DFT-HSE06 predicts that lanthanum oxytelluride (101) [I4/mmm, no. 139] (terminated by a half-occupied layer of Te over O, from the bulk band edges) has an ionization energy of 5.4 eV. DFT-r2SCAN gives As1 Ge2 P3 Zn2 (001) [C2, no. 5] (terminated by a half-occupied layer of As over Zn, from the bulk band edges) an ionization energy of 4.8 eV. DFT-r2SCAN gives the (001) surface of AgVTeO5 [P21/c] (ending in 2 O over V, from the bulk band edges) an ionization energy of 6.8 eV. DFT-HSE06 gives Cd1 S1 Se1 Zn1 (11-20) [P3m1, no. 156] (terminated by Cd1 S1 Se1 Zn1 over Cd1 S1 Se1 Zn1, from the bulk band edges) an ionization energy of 6.4 eV. DFT-r2SCAN predicts that the (101) surface of BaFe2S3 [Pm] (ending in S over Fe, from the bulk band edges) has an ionization energy of 6.0 eV. DFT-r2SCAN predicts that cubic strontium hafnate (100) [Pm-3m, no. 221] (terminated by SrO over HfO2, from the bulk band edges) has an ionization energy of 4.7 eV. DFT-r2SCAN predicts that antifluorite lithium selenide (111) [Fm-3m, no. 225] (terminated by Li over Se, from the bulk band edges) has an ionization energy of 4.7 eV. DFT-r2SCAN predicts that Bi2 O7 Si2 (001) [C2/m, no. 12] (terminated by a half-occupied layer of Bi over 3 O, from the bulk band edges) has an ionization energy of 4.0 eV. DFT-HSE06 gives the (010) surface of La2Cu2O5 [Pbam] (ending in O over La, from the bulk band edges) an ionization energy of 5.5 eV. DFT-HSE06 gives Al1 Ga7 Sb8 (110) [F-43m, no. 216] (terminated by Ga3AlSb4 over Ga4Sb4, from the bulk band edges) an ionization energy of 4.8 eV. DFT-HSE06 gives H5 K3 Zn1 (110) [I4/mcm, no. 140] (terminated by a half-occupied layer of K2H2 over K, from the bulk band edges) an ionization energy of 4.8 eV. DFT-HSE06 predicts that the (11-23) surface of YSc3(BO3)4 [R32] (ending in O over half a plane of B, Y, O (out of 3 O), O, O, half a plane of Sc, B, O, 2 O, half a plane of O and Sc, from the bulk band edges) has an ionization energy of 8.0 eV. DFT-HSE06 predicts that the (101) surface of MgZn2O3 [Cc] (ending in MgZn2O3 over MgZn2O3, from the bulk band edges) has an ionization energy of 6.8 eV. r²SCAN+rVV10 predicts that Ba3 O1 Sb4 (001) [P2_1/c, no. 14] (terminated by Ba over Ba and Sb, from the bulk band edges) has an ionization energy of 2.6 eV. DFT-HSE06 gives the (150) surface of TlFe2S2 [Cmcm] (ending in S over TlFe2, from the bulk band edges) an ionization energy of 4.8 eV. DFT-r2SCAN gives As1 P1 Si1 Zn1 (001) [Cc, no. 9] (terminated by a half-occupied layer of AsP over ZnSi, from the bulk band edges) an ionization energy of 5.6 eV.